DFT results

compound & symmetry & case & method & remark & isotropic ²⁹Si hyperfine parameter A$_{iso}$ [MHz] & b(²⁹Si) (A∥ = a + 2b) [MHz] \\
\hline
α-quartz silicon(IV) oxide & - & Zr-Cu pair ($\mathrm{Zr_{Si}}$–$\mathrm{Cu_{i}}$), charge 0, spin 1/2, about C1 symmetry, nucleus: Si with 4 O at 1.59 to 1.62 Å, 4.74 Å from the atom with the most spin & PBEsol on HSE06 geometries & this charge is never the stable one; the isotropic part lacks core polarization & -8.13 & -0.34 \\
4H-SiC & P63mc & Be on Si's site next to Ti on Si's site, 4H polytype, charge -1, spin 1/2, on the hexagonal site of Si and the quasi-cubic site of Si, about C1 symmetry, nucleus: Si with 4 C at 1.86 to 1.90 Å, 1.86 Å from the atom with the most spin, the 2nd highest in isotropic coupling's size of 3 such & DD-PBE0 on HSE06 geometries & the isotropic part lacks core polarization & 23.2 & 0.57 \\
diamond cubic Si & Fd-3m & Au on Si's site next to Ga on Si's site, charge +1, spin 1/2, about Cs symmetry, nucleus: Si with 4 Si at 2.33 to 2.36 Å, 6.14 Å from the atom with the most spin, mean of 2 alike & DD-PBE0 on HSE06 geometries & the isotropic part lacks core polarization & -7.48 & -3.84 \\
hafnium(IV) silicate & I4$_1$/amd & F-Si pair ($\mathrm{F_{O}}$–$\mathrm{Si_{Hf}}$), charge +2, spin 1/2, about C1 symmetry, nucleus: Si with 5 O at 1.69 to 1.93 Å and 1 Si at 2.52 Å, part of the defect, 3.15 Å from the atom with the most spin & HSE06 & the isotropic part lacks core polarization & 0.98 & -0.38 \\
beta-trisilicon tetranitride & - & C-Ti pair ($\mathrm{C_{Si}}$–$\mathrm{Ti_{Si}}$), charge +1, spin 1/2, about C1 symmetry, nucleus: Si with 4 N at 1.72 to 1.73 Å, 1.72 Å from the atom with the most spin, the higher in isotropic coupling's size of 2 such & HSE06 & the isotropic part lacks core polarization & 32.0 & 0.55 \\
ZrSiO4 & I41/amd & interstitial H next to interstitial H, charge -1, spin 1/2, about C1 symmetry, nucleus: Si with 4 O at 1.61 to 1.64 Å, 3.69 Å from the atom with the most spin & PBEsol on HSE06 geometries & this charge is never the stable one; the isotropic part lacks core polarization & -2.18 & -0.67 \\
zinc-blende SiGe & F$\bar{4}$3m & Mn interstitial ($\mathrm{Mn_{i}}$), an ordered alloy, charge +1, spin 2, about C3v symmetry, nucleus: Si with 4 Ge at 2.39 to 2.46 Å and 1 Mn at 2.52 Å, 2.52 Å from the atom with the most spin, mean of 3 alike & HSE06 & the isotropic part lacks core polarization & 5.57 & 0.90 \\